DFT results

[DD-RSH-CAM] luzonite Ga3AlAs4, interstitial silver (Ag_i), chemically ordered alloy: distance between Ag and its nearest neighbor Al in the +1 charge state = 2.60 angstrom
[rev-vdW-DF2] reaction SiHCl3* → SiHCl2* + Cl* on Si-terminated tetragonal MoSi2(112) precovered with 1.8 C6H6 per nm², 1.65 nm² of surface per periodic cell (remark: this method missed its lab check on clean surfaces' barriers; an adsorbed state may be short-lived; a lower path may have been missed; the saddle is mainly another motion than the bond's breaking): reverse E_a relative to isolated adsorbed products = 1.49 eV
[DFT-r2SCAN] C [Fd-3m], Y on C's site, charge +1 (remark: rough, as its electronic state depends on the k-points; rough, as a distortion around the defect is nearly unstable; its structure depends on the supercell's size): on-site spring constant k_min of yttrium in the most compliant direction = 21.1 eV/Å², Y self-force constant in the principal direction of intermediate stiffness = 22.3 eV/Å², on-site spring constant k_max of yttrium in the direction of greatest stiffness = 61.7 eV/Å²
[r²SCAN+rVV10//rev-vdW-DF2] reaction Al(dmap)* → Al* + dmap* on Al/Cu-terminated η2-CuAl(001) (axes b < c < a), dmap: 1-dimethylamino-2-propoxide (remark: this method puts whole depositions too far uphill): ΔE_r (each adsorbed species calculated separately) = 0.56 eV
[rev-vdW-DF2] Ir(111) + 1/4 ML O (fcc hollows, 2×2), band of the antisymmetric deformation of CH3 bonded to C (mixed with the bend of CH bonded to two C and Ru; 2 modes per cell) at the reacting site after the step Ru(EtCp)2 → C14H17Ru* + H* (Ru(EtCp)2 dissociates at a C-H bond of an ethyl's CH3), cell covering 1.0 square nanometres (remark: not checked against measurements; the product may have lower forms): infrared intensity I_⊥ (per cell, field perpendicular to the surface plane) = 0.1 km/mol
[PBEsol ΔSCF on HSE06 geometries] all-amorphous Al2O3-on-InGa3Zn2O8 stack, O atom (bonded to 1 O at 1.48 Å and 2 In at 2.07 to 2.44 Å; 2.8 Å from the defect's centre; 5.8 Å into the amorphous InGa3Zn2O8 from the other interface) at interstitial O (charge 0; 6.4 Å into the amorphous InGa3Zn2O8 from the interface) in a stack (remark: atoms' shifts narrowly missed their lab check; one small model of the interface; includes a wider rearrangement of the stack; atoms move off their sites; a final state kept from drawing electrons into an empty level): O 1s chemical shift relative to the same atom in the absence of the defect = 1.42 eV, O 1s initial-state shift referenced to the same atom without the defect = 1.11 eV, screening part of the defect-induced O 1s core-level shift (same atom, with vs. without the defect) = 0.31 eV
[r²SCAN-D4/SMD//B3LYP-D4] the aqueous cleavage of the Si-O bond of SiF3-OSi(OH)3 (a cluster model of SiO2) by acid hydrolysis with H3O⁺, 1 further explicit water, etchant at 1 mol/L, associative path (remark: this method missed its lab check; with so few waters the separated reactants lie too high, so the etchant seems too reactive): complexation free energy at 25 °C (reactant complex minus separated reactants) = 27.5 kJ/mol, free energy of the Si–O bond-forming transition state TS1 relative to the isolated reactants at 25 °C = 60.9 kJ/mol, Gibbs energy change from the separated reactants to the first intermediate (adduct) at 25 °C = 58.6 kJ/mol, Gibbs energy ΔG at 25 °C of transition state 2 (2 hydrogen transfers) referenced to infinitely separated reactants = 101.5 kJ/mol, ΔG of the second intermediate vs. separated reactants (adduct, 25 °C) = 76.6 kJ/mol, Gibbs free energy change from the isolated reactants to transition state 3 (silicon–oxygen bond scission) at 25 °C = 77.2 kJ/mol
[ωB97X-D3(BJ)] transition state of the gas-phase oxygen transfer Rh(hfac)(CO)2 + N2O → RhO(hfac)(CO)2 + N2, triplet path; hfac: hexafluoroacetylacetonate: imaginary frequency ν‡ (absolute value) = 599 cm^-1, Hirshfeld fragment charge (first reactant) = 0.35 e, excess of spin-up over spin-down electrons on the first reactant's atoms = 0.73
[DD-RSH-CAM] zinc-blende GaP [F-43m], Au on Ga's site (remark: spin-orbit coupling matters here, and is left out; may be too deep; less sure for a partly filled d or f shell): transition level ε(0/1-) measured from the VBM = 0.69 eV, transition level ε(0/1-) measured down from the CBM = 1.62 eV, transition level ε(1-/2-) measured from the VBM = 1.21 eV, transition level ε(1-/2-) measured down from the CBM = 1.10 eV
[DFT-HSE06] alpha-Al2O3 [R-3c], hafnium substituting for aluminum paired with hafnium substituting for aluminum (Hf_Al–Hf_Al), charge +1, spin 1/2, about D3 symmetry, nucleus: Al with 6 O at 1.83 to 2.00 Å, 3.51 Å from the atom with the most spin, mean of 6 alike: ²⁷Al nuclear quadrupole coupling constant (NQCC) = -3.50 MHz, EFG asymmetry parameter η = 0.80, spin density integrated over the atom's Voronoi cell = 0.001 electrons
[DFT-r2SCAN] amorphous oxide with a metal composition of In:Ga:Zn = 2:3:1, H atom (neighbours Ga at 1.65 Å (which has 4 O), In at 2.29 Å (5 O); nearest O at 2.63 and 2.63 Å) at an O vacancy holding one H (charge 0; as H on metal; the missing O was bonded to 2 In and 2 Ga; nearest metals Ga at 2.0 Å, Ga at 2.0 Å, In at 2.5 Å, In at 2.5 Å and In at 3.5 Å) (remark: a learned potential made the glass; this form is never the stable one in HSE06): integrated s spin density within the atom's PAW sphere = 0.024 electrons
[DFT-r2SCAN] GaAlAs2:Cd (P-4m2, [Cd] = 6.8×10²⁰ cm⁻³, 6.25% of Ga sites), ordered alloy, neutral dopants in a periodic supercell, undoped r2SCAN lattice parameters, without SOC (remark: the same calculation in HSE06 missed its lab check): increase in the optical absorption threshold energy = 0.256 eV, optical effective mass of the valence-band holes = 0.515 m_e, unscreened Drude plasma energy = 1.35 eV
[r²SCAN ΔSCF on HSE06 geometries] Si3N4 on polar GaN surfaces, N atom (bonded to 1 H at 1.01 Å and 2 Si at 1.68 to 1.72 Å; 1.5 Å from the defect's centre; 4.8 Å into the amorphous Si3N4 from the interface at the Ga face (0001) of GaN) at an N vacancy (charge +3; 3.7 Å into the amorphous Si3N4 from the interface at the Ga face (0001) of GaN) in a stack (remark: atoms' shifts narrowly missed their lab check; one small model of the interface; includes a wider rearrangement of the stack; a bond of the stack has broken; a lower structure may be missing; includes this model's interface dipole): E_B(N 1s) − ⟨E_B⟩(N 1s inside defect-free GaN) = 1.86 eV
[rev-vdW-DF2] (CH3)2NNH2 adsorbate on Rh(111) with an existing adlayer of 1.9 C5H4Me per nm², 1.57 nm² of surface per periodic cell: adsorbate net charge from Bader charge analysis = 0.12 e, work function change upon adsorption, ΔΦ = -0.13 eV, highest-frequency harmonic mode of the adsorbate = 3197 cm^-1
[DFT-r2SCAN] amorphous ternary oxide containing indium and gallium in a mole ratio of 2 to 1, O atom (bonded to 3 In and 1 Ga; 2.84 Å from the defect) at an O vacancy holding two H (charge 0; as two H on metals; the missing O was bonded to 1 In and 2 Ga; nearest metals Ga at 2.0 Å, Ga at 2.1 Å, In at 2.4 Å, In at 2.9 Å and Ga at 3.6 Å) (remark: such values missed their lab check; a learned potential made the glass): ¹⁷O quadrupole coupling constant (C_Q) = 1.49 MHz, EFG asymmetry parameter η = 0.43
[RPBE//rev-vdW-DF2] reaction Al(N(CH3)2)3* → Al(N(CH3)2)2* + N(CH3)2* on Al-terminated RuAl(100) precovered with 16.1 O per nm², 1.61 nm² of surface per periodic cell (remark: the surface itself rearranges; counts from the reactant's rearranged layer; the top may be too high, as its layer is in a higher form than the reactant's; may include a further rebuilding of the surface; only an estimate, as no saddle converged): change in transition-state energy from the clean surface, with both energies relative to the gas = 0.48 eV
[ωB97M-V/SMD//B3LYP-D4 with no outer waters] the aqueous equilibrium [Ce(H2O)8]³⁺ + C2H6O7P2²⁻ ⇌ [Ce(C2H6O7P2)(H2O)6]⁺ + 2 H2O, ligand, in any protonation state: 1-hydroxyethane-1,1-diphosphonate (remark: this method missed its lab check; the method's mean absolute error on like measurements is 9.3 log units): log10 of the stability constant at 25 °C = 15.4, standard Gibbs free energy of reaction at 25 °C = -87.7 kJ/mol
[DD-PBE0] O_i defect in amorphous Ga-Zn oxide, cation ratio Ga:Zn = 1:2, site hosting a peroxide anion at net defect charge 0, cation–O distances 1.86 Å (Ga) and 2.09 Å (Zn) for one atom, 1.91 and 2.12 Å (both Zn) for the other (remark: a learned potential made the glass; not checked against measurements, and a related check on crystals missed; a single hole may be bound too weakly; one site in one model; includes a lasting rearrangement of the glass; a lower form of another sort isn't counted): U_eff = -0.70 eV
[DFT-r2SCAN] TiAl [P4/mmm], L1_0 phase strained along the normal of (110) with the in-plane dimensions held fixed: effective elastic modulus of the slowest sound wave at tensile strain ε = 6% = 35.1 GPa, effective elastic modulus of the slowest sound wave at tensile strain ε = 9% = 27.3 GPa
[RPBE] TaN [P-62m], ε phase, uniaxial tension along [10-10], other stresses relaxed: tensile Cauchy stress σ at a strain of 1% = 4.08 GPa, tensile Cauchy stress σ at a strain of 2.5% = 9.87 GPa, tensile Cauchy stress σ at a strain of 5% = 18.7 GPa, tensile Cauchy stress σ at a strain of 7.5% = 26.2 GPa, tensile Cauchy stress σ at a strain of 10% = 32.7 GPa, tensile Cauchy stress σ at a strain of 12.5% = 37.8 GPa
[ωB97X-D3(BJ)] gas-phase abstraction reaction of MoO2Br2 with GeH3 to give MoO2Br and GeH3Br: Hirshfeld atomic charge of molybdenum in product 1 = 0.83 e, new Ge–Br bond length in the second product = 2.30 angstrom, Ge-Br Mayer BO (bond formed, product 2) = 1.01, Hirshfeld charge at the Ge center of the second product = 0.30 e
[HSE06 on r²SCAN geometries] amorphous ternary oxide containing indium and zinc in a mole ratio of 1 to 1, Zn atom (neighbours O at 1.99, 2.00 and 2.06 Å; H at 1.66 Å; nearest metal Zn at 2.91 Å; 1.66 Å from the defect) at an O vacancy with one H 2.2 Å away (charge -1; as H on metal; the missing O was bonded to 2 In and 1 Zn; the metals nearest to the vacant site are Zn at 1.7 Å, In at 1.7 Å, In at 1.9 Å, Zn at 3.1 Å and Zn at 3.5 Å) (remark: such values missed their lab check; a learned potential made the glass; it may ionize in a larger cell; metals trap two of the electrons, and in HSE06 such forms are almost never as stable as charge +1): ⁶⁷Zn NMR quadrupolar coupling parameter C_Q = 12.0 MHz, EFG asymmetry parameter η = 0.71
[HSE06 on r²SCAN geometries] amorphous In-Ga-Zn oxide (In:Ga:Zn = 1:1:2), O atom (bonded to 2 Ga and 1 Zn; 2.81 Å from the defect) at an O vacancy holding one H (charge +1; as H on metal; the missing O was bonded to 1 Ga and 2 Zn; nearest metals Ga at 1.9 Å, Zn at 1.9 Å, Zn at 2.5 Å, Ga at 3.3 Å and Zn at 3.4 Å) (remark: such values missed their lab check; a learned potential made the glass): ¹⁷O quadrupole coupling constant (C_Q) = 5.40 MHz
[DFT-r2SCAN] GaAs [F-43m], Ga-site C at the Ga-core Frank partial dislocation of vacancy character, b = 1/3⟨111⟩, ξ = ⟨110⟩, SF plane (111), best core geometry from the search, supercell length 16.0 Å per defect along the line: d_NN(C), bulk, q = +1 = 2.11 angstrom, q_Löwdin(C), bulk, defect charge +1 = -0.46 e
[r²SCAN ΔSCF on r²SCAN+rVV10 geometries] TiN(111) slab capped by a complete O plane in place of the next N plane, with one O–H bond per three capping O atoms, C atom (in C6H18HfN3; bonded to 3 H and N; one of 6 alike) of the adsorbed product of the step O-H* + Hf(NMe2)4 → O-Hf(NMe2)3* + HNMe2, 1.08 nm⁻² coverage (remark: not checked against measurements; an idealized termination; the product may have lower forms): initial-state part of the C 1s shift (relative to C bonded to 3 H and N in gaseous Hf(NMe2)4, a mean over 8 such atoms, after adding the adsorbate-free surface's work function) = 0.14 eV
[DFT-PBEsol] α-cristobalite SiO2(101) with 4.9 single silanols per nm², band of the bend of OH bonded to Hf and Si (one mode per cell) at the reacting site before the step O-HfCl3* + H2 → O-HfHCl2* + HCl (earlier: HfCl4 binds at O-H and loses Cl as HCl), 1.6 nm² cell (remark: such values missed their lab check in r2SCAN+rVV10): harmonic wavenumber = 1152 cm^-1
[ωB97X-D3(BJ)] product complex of the gas-phase reaction Ru(C2H5)Cp(CO)2 + Si(OH)3(Si(OH)3) → Ru(Si(OH)3)(C2H5)(CO)2 + Si(OH)3(cyclo[CHCHCHCHCH]), singlet; second reactant: a molecular model of an oxygen vacancy, which is an Si-Si bond; surface modeled: silica: Si-C internuclear distance for the bond formed in going from reactants to products = 1.87 angstrom, Mayer bond order of the Si–C bond formed in the reaction = 1.00
[DFT (LDA)] bilayer with ZrS2 below and ZrSSe above, AbC AcB stacking, ZrSSe layered Se-Zr-S from the bottom, stacking written from the bottom layer up, anion sites capitalized, lattice mismatch fully accommodated by strain (remark: not checked against measurements): calculated band gap = 0.39 eV
[harmonic transition-state theory on optB88-vdW//rev-vdW-DF2] the reaction ZrCp2Cl2* + AlI3* → ZrCp2Cl* + AlClI3* on Al-terminated D023-ZrAl3(110) (remark: the same calculation in rev-vdW-DF2 missed its lab check on barriers; a lower minimum lies just before the saddle; only an estimate, as no saddle converged; further bonds break past the saddle): log10 of the forward reaction rate per site in s⁻¹ at unit coverages and 200 °C = 7.8, log10 of the forward reaction rate per site in s⁻¹ at unit coverages and 300 °C = 8.7, log10 of the forward reaction rate per site in s⁻¹ at unit coverages and 400 °C = 9.2
[DFT-r2SCAN] 3C-SiC:Pb (F-43m, [Pb] = 3.0×10²¹ cm⁻³, 6.25% of C sites), neutral dopants in a periodic supercell, undoped r2SCAN lattice parameters, without SOC (remark: not checked against measurements; a negative gap means that bands overlap; the doped cell is a semimetal): energy separation of filled and empty bands in the doped crystal at the calculated k-points = -0.043 eV
[r²SCAN+rVV10 on r²SCAN geometries] ScN [Fm-3m], decohesion between adjacent (110) planes, cleaved between atomic layers 1.59 Å apart, each surface terminated by both Sc and N (remark: not checked against measurements): Griffith work of fracture after relaxation in a 1×1 in-plane cell (both fracture surfaces together) = 6.40 J m-2, rigid W_sep (both faces together, unrelaxed) = 7.15 J m-2, ideal cleavage strength (rigid separation, estimated at the opening where the r2SCAN stress peaks) = 43.4 GPa
[LC-ωPBE-D3(BJ)/SMD//B3LYP-D4] the aqueous reaction SiH(CH3)3 + H2O2 → Si(OH)(CH3)3 + H2O, undissociated molecules at 1 mol/L in pure water, no explicit solvent (remark: checked against only a few measurements): free-energy change ΔG from reactants to products at 25 °C = -436.2 kJ/mol